Computed values

Compound & Method & Remark & Result \\
\hline
R-3m KPrS2(10-14) with a Pca2_1 HfO2(110) overlayer & r2SCAN+rVV10 with HSE06 band edges & 4f levels left out & valence band lineup (film measured from the substrate) -2.01 eV; conduction band lineup (film measured from the substrate) 0.950 eV \\
P6_222 NbSi2(10-10) on Pnma Na2S5(110) & r2SCAN+rVV10 & this method failed a lab check: work of separation & work of separation 1.97 J/m² \\
Fm-3m TiN(100) on P2_13 PdGa(100) & r2SCAN+rVV10 & - & work of separation 1.42 J/m²; shortest distance across the interface 2.13 angstrom; contact potential difference V_CPD -1.63 eV \\
P6/mmm HfB2(0001) on P6_3mc GaN(0001)A, lattice match 3 & r2SCAN+rVV10 & this method failed a lab check: work of separation & work of separation 5.07 J/m² \\
Fm-3m LiCl(100) on F-43m CuBr(100) & r2SCAN+rVV10 & - & work of separation 0.209 J/m²; shortest distance across the interface 2.44 angstrom; interface dipole barrier -0.491 eV \\
Fm-3m Ag(111) on Fm-3m K2Se(111) & r2SCAN+rVV10 & this method failed a lab check: work of separation & work of separation 0.393 J/m² \\
I-42d MgGeP2(001) with a Fd-3m ZnGa2O4(100) overlayer & r2SCAN+rVV10 with HSE06 band edges & - & valence band lineup (film measured from the substrate) -3.26 eV; conduction band lineup (film measured from the substrate) -0.927 eV \\
I-4 InPS4(100) with a R-3m MgB9N(0001) overlayer & r2SCAN+rVV10 with HSE06 band edges & - & valence band lineup (film measured from the substrate) 1.19 eV; conduction band lineup (film measured from the substrate) 0.0742 eV \\
Fm-3m Co(111) on P6_3/mmc BN(0001), lattice match 2 & r2SCAN+rVV10 & this method failed a lab check: work of separation & work of separation 0.434 J/m² \\
I41/amd ScPO4(100) on P63/mmc WSe2(0001) & r2SCAN+rVV10 & - & work of separation 0.333 J/m²; shortest distance across the interface 3.09 angstrom; interface dipole barrier 0.156 eV \\
Co(0001) coating on Sr-terminated SrZrO3(101) & r2SCAN+rVV10 & this method failed a lab check: a work of adhesion's change between two substrates & work of separation 1.42 J/m²; work of adhesion (capped at twice the metal surface energy) 1.42 J/m²; equilibrium wetting angle θeq 116 ° \\
Pm-3m KMgF3(110) on Fm-3m CaF2(110), fit 2 & r2SCAN+rVV10 & - & work of separation 0.814 J/m²; shortest distance across the interface 2.25 angstrom; interface dipole barrier 1.90 eV \\
R-3c Ga2O3(0001) on F-43m InP(111)A, lattice match 2 & r2SCAN+rVV10 & - & work of separation 1.62 J/m²; shortest distance across the interface 1.55 angstrom; interface dipole barrier -2.40 eV \\
BiBrTe/antimonene bilayer & HSE06 with r2SCAN's spin-orbit shift & - & calculated bandgap of the bottom layer 1.47 eV; calculated bandgap of the top layer 1.41 eV \\
Fm-3m LiBr(100) on P4_2/nmc HfO2(001) & r2SCAN+rVV10 & - & work of separation 0.611 J/m²; shortest distance across the interface 1.88 angstrom; interface dipole barrier 0.0540 eV \\
Fm-3m NaI(100) on P63/m PrBr3(11-20) & r2SCAN+rVV10 with HSE06 band edges & 4f levels left out & valence band lineup (film measured from the substrate) 1.75 eV; conduction band lineup (film measured from the substrate) 1.91 eV \\